Computed values

Calculations on NbW3Mo (Fmm2) (+3% uniaxial strain along [010]) with DFT (r2SCAN) (remark: doubtful) yield a total energy per atom referenced to zero strain of 12.97 meV atom⁻¹.
With PET-OMat-S (machine-learned potential), we obtain for Ga₃Y (I4/mmm) a mean atomic volume of 20.0 A^3/atom.